First-principles data

* the gas-phase ion-pair formation e⁻ + SiEt2 → SiEt⁺ + C2H5⁻ + e⁻: CCSD(T)//ωB97X-D3(BJ) (remark: not checked against measurements) thermodynamic threshold energy at 0 K 10.03 eV
* gas-phase dissociative ionization e⁻ + Ga(tBu)2 → Ga(tBu) + tBu⁺ + 2 e⁻: B2GP-PLYP-D3(BJ)//ωB97X-D3(BJ) (remark: not checked against measurements) thermodynamic threshold energy at 0 K 7.73 eV